DFT results

Task: estimate the DFT (r2SCAN) result for tetragonal CaAu6Ge2 [P4/mmm].
Answer: quadrupole coupling size (Ge) 20.6 MHz and highest NQR line (Ge) 3.43 MHz

Q: What does DFT (r2SCAN) give for monoclinic NiAuGa [C2/m]?
A: The quadrupole coupling size (Ga) is 14.2 MHz and the highest NQR line (Ga) is 7.15 MHz.